{"compound": "orthorhombic ordered Ga0.75Al0.25Sb0.5As0.5", "space_group": "Amm2", "method": "hybrid DFT (HSE06)", "remark": "doubtful: it includes the strain energy of another functional's geometry", "energy of mixing ΔE_mix (reference states: Ga3AlSb4 and Ga3AlAs4, both in space group Amm2) [meV per atom]": 36.81}
{"compound": "orthorhombic ordered Ga0.75Al0.25Sb0.25As0.75", "space_group": "Amm2", "method": "r2SCANh", "remark": "doubtful: it includes the strain energy of another functional's geometry", "energy of mixing ΔE_mix (reference states: Ga3AlSb4 and Ga3AlAs4, both in space group Amm2) [meV per atom]": 47.24}